Calculated properties

Calculations on intermetallic TiNiAl (P6₃/mmc) with RPA@r2SCAN (remark: doubtful: it includes the strain energy of another functional's geometry) yield a ΔE_f of -0.5 eV per atom.
With HSE06, we obtain for Sc3Ag3VS8 (R-3m) a calculated E_gap of 0.0 eV.